r²SCAN+rVV10 run on 2×2 In adatom structure of clean InN(0001), neutral As atom on N's site, 1.30 nm² cell (remark: this method missed its lab check) finished: subsurface segregation energy from layer 6 to layer 2, negative if favored = -1.01 eV
HSE06 run on c-Si, Bi–C defect pair (Bi_Si–C_Si), net spin 0 μB at charge +1 and 1 μB at charge 0 (remark: such values missed their lab check) finished: emission linewidth at 0 K for electron capture by the +1 charge state = 0.12 eV, emission linewidth at 0 K for hole capture by the 0 charge state = 0.24 eV